First-principles data

- NbTi3C2N2 in P4mm, no. 99: PET-OMAD-S (machine-learned potential) elastic stiffness constant C44 132.3 GPa, ν_VRH 0.238, polycrystalline longitudinal sound velocity 8.933 km s⁻¹, polycrystalline transverse sound velocity 5.240 km s⁻¹, Debye characteristic temperature from elastic data 804.9 K